First-principles data

rearranged form of amorphous Si3N4 with NH2 and NH, then modified (added HF: 5.2 per nm²), recoil ejection of SiF(NH2)2 from the surface, kick along the outward normal to the group SiF(NH2)2 as a whole, which has 1 Si-N bond to the surface and whose Si lies 1.87 Å below the highest atom, 1.16 nm² cell at 0 K by r2SCAN meta-GGA (remark: a learned potential made the glass) -> length of its Si-N bond to the surface (before the kick) 1.72 Å, mean Si-N bond length within the group (before the kick) 1.69 Å, Si-F bond length within the group (before the kick) 1.62 Å, mean N-H bond length within the group (before the kick) 1.01 Å, total Bader charge of the group (before the kick) 0.77 e, Bader charge of the kicked Si (before the kick) 3.13 e